Computed values

compound & symmetry & theory & result \\
\hline
Bi4SnTe7 & P-3m1 & rev-vdW-DF2 & theoretical density 7.44 g/cm³; decomposition energy ΔE$_d$ (compound minus competing phases) 4 meV atom⁻¹ \\
tetragonal BKLi$_2$N$_2$ & I4/mmm & DFT-r2SCAN & average volume per atom 12 Å³ per atom \\
rhombohedral potassium sodium barium antimonide (K$_2$Na$_2$BaSb$_2$) & R-3m & r2SCAN+rVV10 & magnetic moment per atom 0.0 μB per atom \\
triclinic B$_3$Na$_2$O$_{10}$Sm$_3$ & P1 & DFT-r2SCAN & formation energy -3.0 eV atom⁻¹ \\
trigonal mercury arsenide (HgAs$_2$) & P-3m1 & r2SCAN+D4 & electron effective mass for density of states calculations 1.07 m_e; minimum energy separation to the next conduction band for states near the CBM 1.05 eV; minimum directional electron effective mass 0.19 m_e; maximum directional electron effective mass 0.25 m_e; energy separation to the next conduction band at the CBM 1.26 eV; valence-band DOS effective mass 1.16 m_e \\
orthorhombic sodium indium hydride (Na$_4$In$_2$H) & Pmmn & r2SCAN+rVV10 & magnetic moment per atom 0.0 μB per atom \\
orthorhombic lithium nickel hydride (LiNiH$_3$) & Cmmm & DFT-r2SCAN & calculated energy band gap 0.0 eV \\
monoclinic GeKLaS$_4$ & P2$_1$ & DFT-r2SCAN & formation energy -1.5 eV atom⁻¹ \\
LuSCl & Pmmn & r2SCAN+rVV10 & magnetic moment per atom 0.0 μB per atom \\
Mn4AsP3 & Pm & DFT-r2SCAN & root mean square Fermi velocity 2.54 10⁵ m/s \\
tetragonal Zr$_2$Co intermetallic & I4/mcm & DFT-PBEsol & theoretical density 7.57 g/cm³; density of states at the Fermi level 1.33 per eV per atom \\
3R-MoSeS & R3m & r2SCAN+rVV10 & theoretical density 5.96 g/cm³; decomposition energy ΔE$_d$ (compound minus competing phases) 7 meV atom⁻¹; crystal binding energy relative to isolated atoms 4.79 eV atom⁻¹ \\